GGA-PBEsol gives RaCd2Sb2 (P-3m1, no. 164) (constrained to the RaCd2As2 lattice) (remark: without LO-TO splitting) a highest-frequency Γ mode without LO–TO splitting of 180 cm-1.

HSE gives SnSiC (Imm2) (remark: without LO-TO splitting) a highest-frequency Γ mode without LO–TO splitting of 633 cm-1.

PBEsol+D3 predicts that I3F (Cmc21, no. 36) (remark: without LO-TO splitting) has a highest-frequency Γ mode without LO–TO splitting of 362 cm-1.

HSE gives Mg2EuAs2 (P-3m1, no. 164) (remark: without LO-TO splitting) a highest-frequency Γ mode without LO–TO splitting of 270 cm-1.